diamond cubic Si (space group Fd-3m), interstitial Zr, charge +2, spin 1, about C3v symmetry, nucleus: Si with 4 Si at 2.35 to 2.53 Å and 1 Zr at 2.79 Å, 2.79 Å from the atom with the most spin, mean of 3 alike by DD-PBE0 on HSE06 geometries (remark: the isotropic part lacks core polarization) => ²⁹Si Fermi contact term 2.90 MHz, anisotropic ²⁹Si hyperfine constant b (A∥ = a + 2b) -2.19 MHz